DFT results

Within r2SCAN meta-GGA, Cu6AuGa2 (space group Immm) is found to have an average Bader volume per Cu atom of 12.3 Å^3, an average Bader volume per Au atom of 19.5 Å^3 and an average Bader volume per Ga atom of 14.0 Å^3. Within r2SCAN meta-GGA, ordered BaPt3In0.5Al0.5 (space group R-3m) is found to have a DOS at the Fermi level of 0.19 per eV per atom. Within r2SCAN meta-GGA, MnGa2TeS3 (space group P1) is found to have an average electron effective mass of 1.90 mₑ. GdAg2Zn3 (space group P6/mmm) was studied in r2SCAN meta-GGA, where its Gd 5d electron count per atom (filled states) equals 2.6, its occupied Gd 5d band centre relative to EF equals -2.06 eV, its Gd 4f electron count per atom (filled states) equals 7.0, its occupied Gd 4f band centre relative to EF equals -5.78 eV, its Ag 4d electron count per atom (filled states) equals 9.8 and its occupied Ag 4d band centre relative to EF equals -5.43 eV.